Computed values

Within DFT-r2SCAN, neutral nitrogen on the carbon site (N_{C}) in trigonal Hf2TiCN2 (P-3m1) (24-atom supercell, referenced to the pure elements) is found to have a ΔEf of -1.73 eV. Within r²SCAN+SOC, a neutral missing silicon atom (v_{Si}) in trigonal Nb10Si6C (P-31m) (34-atom supercell, referenced to the pure elements) is found to have a ΔEf of 3.47 eV. Within rev-vdW-DF2, a neutral missing platinum atom (v_{Pt}) (site 2 of 3) in monoclinic Pt5PdTe12 (C2/m) (36-atom supercell, referenced to the pure elements) (remark: doubtful: it includes the strain energy of another functional's geometry) is found to have a ΔEf of 1.93 eV. Within DFT-r2SCAN, neutral iridium on the aluminum site (Ir_{Al}) (8-fold site) in rhombohedral Ru2IrNiAl4 (R-3m) (32-atom supercell, referenced to the pure elements) is found to have a ΔEf of 2.94 eV. Within DFT-r2SCAN, a neutral Ba vacancy in BaAuZn2Ge (I4mm) (25-atom cell, from the pure elements) is found to have a ΔEf of 3.41 eV. A neutral interstitial oxygen atom (O_{i}) in monoclinic ordered CdS0.4Se0.6 (C2) (40-atom supercell, referenced to the pure elements) was studied in DFT-PBEsol, where its ΔEf equals 0.06 eV. Within r²SCAN+rVV10, a neutral missing oxygen atom (v_{O}) (next to 1 Fe) in trigonal Ba3ScFe2O9 (P-3m1) (30-atom supercell, referenced to the pure elements) is found to have a ΔEf of 1.39 eV. Neutral palladium on the iron site (Pd_{Fe}) in cubic Fe12PtPd3 (Im-3m) (32-atom supercell, referenced to the pure elements) was studied in SevenNet-0 (machine-learned potential), where its ΔEf equals 0.22 eV. A neutral native tin interstitial (Sn_{i}) in orthorhombic Pb3SnS4 (Pmm2) (32-atom supercell, referenced to the pure elements) was studied in PET-OMAD-S (machine-learned potential), where its ΔEf equals 2.24 eV. Within PET-OMAD-S (machine-learned potential), a neutral missing yttrium atom (v_{Y}) (site 2 of 2) in monoclinic Y6Sb5Se (C2/m) (36-atom supercell, referenced to the pure elements) is found to have a ΔEf of 3.43 eV. Within rVV10, a neutral missing phosphorus atom (v_{P}) (next to 2 B) in monoclinic GaB3N2P2 (Cm) (32-atom supercell, referenced to the pure elements) is found to have a ΔEf of 1.31 eV. A neutral In vacancy in Zr6MnIn2 (P-62m) (27-atom cell, from the pure elements) was studied in MACE-MPA-0 (machine-learned potential), where its ΔEf equals 2.54 eV. A neutral H interstitial in Ge3Si2 (I41/amd) (30-atom cell, Si-rich) was studied in DFT (LDA) (remark: doubtful: it includes the strain energy of another functional's geometry), where its ΔEf equals 1.26 eV. A neutral missing zirconium atom (v_{Zr}) (site 1 of 3) in monoclinic Zr5S8 (C2/m) (26-site supercell, μ_Zr at the Zr-rich limit) was studied in PET-MAD-S 1.6 (machine-learned potential), where its ΔEf equals 2.00 eV. Within DFT-HSE06, a neutral Ni-on-Si antisite in ScNi2Si (P63/mmc) (32-atom cell, from the pure elements) (remark: doubtful: it includes the strain energy of another functional's geometry) is found to have a ΔEf of 2.66 eV. A neutral native phosphorus interstitial (P_{i}) in monoclinic In2Al2N3P (Pm) (32-atom supercell, referenced to the pure elements) was studied in DFT-r2SCAN, where its ΔEf equals 2.87 eV. Neutral silicon on the nitrogen site (Si_{N}) (next to 1 Ge) in rhombohedral ordered Sn1.5Ge0.5SiN4 (R3m) (28-atom supercell, referenced to the pure elements) was studied in optB88-vdW (remark: doubtful: it includes the strain energy of another functional's geometry), where its ΔEf equals 7.22 eV. A neutral interstitial nitrogen atom (N_{i}) in monoclinic Mg6Pt5Au (P2/m) (24-atom supercell, referenced to the pure elements) was studied in MS-B86bl (remark: doubtful: it includes the strain energy of another functional's geometry), where its ΔEf equals 2.10 eV. Within r²SCAN+D3(BJ)-ATM+SOC, a neutral missing carbon atom (v_{C}) (next to 6 Hf) in rhombohedral Hf3Zr2C4N (R-3m) (30-atom supercell, referenced to the pure elements) (remark: doubtful: it includes the strain energy of another functional's geometry) is found to have a ΔEf of 1.69 eV. Neutral gallium on the barium site (Ga_{Ba}) in hexagonal BaGa (P6_3/mmc) (24-site supercell, μ_Ba at the Ba-rich limit) was studied in SCAN (remark: doubtful: it includes the strain energy of another functional's geometry), where its ΔEf equals 0.82 eV. Within DFT (LDA), a neutral missing lead atom (v_{Pb}) (site 3 of 4) in monoclinic Pb2SnS2Se (Pm) (24-atom supercell, referenced to the pure elements) (remark: doubtful: it includes the strain energy of another functional's geometry) is found to have a ΔEf of 2.31 eV. Within PET-OMat-S (machine-learned potential), a neutral missing iridium atom (v_{Ir}) (site 2 of 3) in orthorhombic Ir5In3 (Cmmm) (32-site supercell, μ_In at the In-rich limit) is found to have a ΔEf of 0.33 eV. Within DFT-HSE06, a neutral missing titanium atom (v_{Ti}) (14-fold site) in hexagonal Ti6IrGe2 (P-62m) (27-atom supercell, referenced to the pure elements) (remark: doubtful: it includes the strain energy of another functional's geometry) is found to have a ΔEf of 2.67 eV. Within DFT-r2SCAN, neutral aluminum on the antimony site (Al_{Sb}) (next to 1 Al and 3 Ga) in trigonal Ga5AlAs3Sb3 (P3m1) (48-atom supercell, referenced to the pure elements) (remark: doubtful) is found to have a ΔEf of 1.47 eV. Within DFT-HSE06, neutral cobalt on the rhodium site (Co_{Rh}) in tetragonal TaRhCoZn (I-4m2) (32-atom supercell, referenced to the pure elements) (remark: doubtful: it includes the strain energy of another functional's geometry) is found to have a ΔEf of 1.69 eV. Within PET-MAD-S 1.6 (machine-learned potential), neutral palladium on the magnesium site (Pd_{Mg}) (14-fold site) in tetragonal Mg3Pd4Al (I4/mmm) (32-atom supercell, referenced to the pure elements) is found to have a ΔEf of 0.70 eV. Within DFT (LDA), neutral nickel on the bismuth site (Ni_{Bi}) in cubic LaNiBi (F-43m) (24-atom supercell, referenced to the pure elements) (remark: doubtful: it includes the strain energy of another functional's geometry) is found to have a ΔEf of 3.99 eV. A neutral native lanthanum interstitial (La_{i}) in tetragonal La2RhBi4 (P-4m2) (28-atom supercell, referenced to the pure elements) was studied in DFT-PBEsol, where its ΔEf equals -0.73 eV. Within r²SCAN+D3(BJ)-ATM, a neutral native fluorine interstitial (F_{i}) in monoclinic AgRhF4 (P2_1/c) (24-atom supercell, referenced to the pure elements) is found to have a ΔEf of -0.17 eV. A neutral Ti interstitial in Ti5Ge2Sb (I4/mcm) (32-atom cell, from the pure elements) was studied in DFT-PBEsol (remark: doubtful: it relaxed to a cell whose proportions differ from the given one's by over 8%), where its ΔEf equals 3.07 eV. Within DFT-r2SCAN, a neutral interstitial carbon atom (C_{i}) in monoclinic Au8Al (C2/m) (27-site supercell, μ_Au at the Au-rich limit) (remark: doubtful: the cells may differ in a second way, such as a distortion that only some of them made, so their differences needn't come from the stated change) is found to have a ΔEf of 3.44 eV. A neutral Bi vacancy in IrBiO4 (P-1) (36-atom cell, from the pure elements) was studied in DFT-PBEsol, where its ΔEf equals 4.48 eV.